| formula | system | method | remark | result |
|---|---|---|---|---|
| amorphous SiO2 with 4.1 OH per nm² | band of the umbrella of CH3 bonded to C (one mode per cell) at the reacting site after the step O-H* + Si(nPr)Cl3 → O-Si(nPr)Cl2* + HCl, 1.5 nm² cell | r2SCAN+rVV10 | not checked against measurements; one small patch, and a learned potential made the glass; the product may have lower forms | IR band intensity per simulation cell (electric field along the surface normal) 0.5 km/mol |
| InGaZnO$_4$ with an amorphous structure | Ga atom (bonded to 4 O; 3.06 Å from the defect) at interstitial H (charge +1; as a hydroxyl; nearest metals Ga at 2.4 Å, Zn at 2.6 Å, Ga at 2.6 Å, Ga at 3.1 Å and Zn at 3.1 Å) | HSE06 on r2SCAN geometries | such values missed their lab check; a learned potential made the glass | ⁷¹Ga quadrupolar coupling constant C_Q 17.4 MHz |